Simulation summary

With GGA-PBEsol, we obtain for t-phase ZrO$_2$ (space group P42/nmc) with 12.5 cation% Lu and 12.5 cation% Nb (stress-free, one quasi-random Zr24Lu4Nb4O64 cell) (remark: the same calculation in r2SCAN+rVV10 missed its lab check) a mean strain-clamped static permittivity, electronic plus ionic of 39.6, a lowest principal static κ at fixed strain of 23.8, an intermediate principal value of the clamped static dielectric tensor of 44.4 and a maximum principal value of the clamped static dielectric tensor (constant strain) of 50.8.

Calculations on 12.5 cat.% Y-doped tetragonal (P42/nmc) ZrO$_2$ with charge-compensating vacancies on 3.12% of the oxygen sites and the dopants filling consecutive cation planes perpendicular to the c axis of the polar phase (stress-free, Zr28Y4O62 cell) with LDA (remark: the same calculation in r2SCAN+rVV10 missed its lab check; the cell is held, and may deform if free) yield a mean strain-clamped static permittivity, electronic plus ionic of 30.6, a lowest principal static κ at fixed strain of 28.8, an intermediate principal value of the clamped static dielectric tensor of 30.9 and a maximum principal value of the clamped static dielectric tensor (constant strain) of 32.3.

Calculations on Ruddlesden-Popper Sr2ZrO4 ((001) film at -2% biaxial strain, space group Pbca, the ideal Ruddlesden-Popper cell's axes a ≤ b, single domain at 0 K and fixed strain) with r2SCAN+rVV10 with PBEsol's Born charges and ε∞ (remark: not checked against measurements) yield a Tr(ε$_{static}$)/3 of 24.8, a static dielectric constant ε$_s$ normal to the film plane of 14.5, a static κ along the a axis of 30.0, a static relative permittivity along the b axis of 30.0 and a static dielectric constant along c of 14.5.

Calculations on the tetragonal P42/nmc phase of ZrO$_2$ with La (3.12% of cation sites) and Gd (3.12% of cation sites), charge-balanced by vacancies on 1.56% of the O sublattice (stress-free, one quasi-random Zr30LaGdO63 cell) with GGA-PBEsol (remark: the same calculation in r2SCAN+rVV10 missed its lab check) yield a mean strain-clamped static permittivity, electronic plus ionic of 50.3, a lowest principal static κ at fixed strain of 22.7, an intermediate principal value of the clamped static dielectric tensor of 56.4 and a maximum principal value of the clamped static dielectric tensor (constant strain) of 71.7.

With HSE, we obtain for Si-doped m-Hf$_{0.5}$Zr$_{0.5}$O$_2$ (P21/c), 9.38 cat% Si (stress-free, one quasi-random Zr15Hf14Si3O64 cell) (remark: the monoclinic phase is strongly distorted) a mean strain-clamped static permittivity, electronic plus ionic of 18.8, a lowest principal static κ at fixed strain of 16.3, an intermediate principal value of the clamped static dielectric tensor of 18.8 and a maximum principal value of the clamped static dielectric tensor (constant strain) of 21.5.

With r²SCAN, we obtain for Pca2₁ Hf$_{0.5}$Zr$_{0.5}$O$_2$ with 12.5% C on the cation sites (stress-free, one quasi-random Hf14Zr14C4O64 cell) (remark: linear only in small fields) a mean strain-clamped static permittivity, electronic plus ionic of 22.4, an ε$_{aa}$(0) at fixed strain, a being the long axis of 18.5, a clamped static relative permittivity along b of 21.5 and a clamped static relative permittivity along the polar axis c of 27.3.

Calculations on the polar o-phase of Hf$_{0.5}$Zr$_{0.5}$O$_2$ (Pca2₁) ((001) film at +2% biaxial strain, one quasi-random Hf16Zr16O64 cell) with LDA (remark: not checked against measurements) yield a mean strain-clamped static permittivity, electronic plus ionic of 24.9, an out-of-plane static dielectric constant at fixed strain of 24.6, an average high-frequency dielectric constant ε$_∞$ of 5.34, an ε$_{aa}$(0) at fixed strain, a being the long axis of 21.6, a clamped static relative permittivity along b of 28.4 and a clamped static relative permittivity along the polar axis c of 24.6.

Calculations on monoclinic (P21/c) HfO2 with Al on 18.8% of the cation sites and compensating vacancies on 4.69% of the O sites (stress-free, one quasi-random Hf26Al6O61 cell) with GGA-PBEsol yield a mean strain-clamped static permittivity, electronic plus ionic of 17.1, a lowest principal static κ at fixed strain of 15.2, an intermediate principal value of the clamped static dielectric tensor of 17.5 and a maximum principal value of the clamped static dielectric tensor (constant strain) of 18.6.